First-principles data

compound  space group  case  theory  remark  result
Li3Mg3Ag2  Amm2  -  DFT-PBEsol  -  DOS within ~0.2 eV of EF 0.349 states/eV per atom
Au2PbP2  Cmcm  -  DFT-PBEsol  -  DOS within ~0.2 eV of EF 0.325 states/eV per atom
Sr3In  Fm-3m  -  PW91  -  DOS within ~0.2 eV of EF 0.707 states/eV per atom; avg. Fermi velocity vF 3.849 10⁵ m/s
NbMo  Cmmm  -  revPBE  -  DOS within ~0.2 eV of EF 0.645 states/eV per atom; avg. Fermi velocity vF 7.313 10⁵ m/s
delta′-NbN  P63/mmc  +1.6% biaxial strain in the (0001) plane  DFT (LDA)  -  DOS within ~0.2 eV of EF 0.234 states/eV per atom; avg. Fermi velocity vF 4.758 10⁵ m/s
Mn3CoNi4  Cmmm  -  DFT-PBE  doubtful  DOS within ~0.2 eV of EF 0.866 states/eV per atom; DOS spin polarization near EF -33.77 %
LiIrIn2  Fm-3m  -  DFT-PBE  -  DOS within ~0.2 eV of EF 0.359 states/eV per atom; avg. Fermi velocity vF 9.041 10⁵ m/s
BaIr2B2  I4/mmm  -  MS2  -  DOS within ~0.2 eV of EF 0.245 states/eV per atom
Hf3TiN4  Pm-3m  in the unit cell of Hf3ZrN4  DFT-r2SCAN  -  DOS within ~0.2 eV of EF 0.384 states/eV per atom
IrRh2Sn  I4/mmm  +2.4% strain applied along the [001] axis  MS2  -  DOS within ~0.2 eV of EF 1.099 states/eV per atom; avg. Fermi velocity vF 2.405 10⁵ m/s
ZrTiSe4  P-4m2  -  DFT (LDA)  doubtful  DOS within ~0.2 eV of EF 0.143 states/eV per atom
hcp Pt  P63/mmc  -  MS2  -  DOS within ~0.2 eV of EF 1.663 states/eV per atom; avg. Fermi velocity vF 4.177 10⁵ m/s; energy relative to the face-centred cubic (fcc) structure 63.82 meV atom⁻¹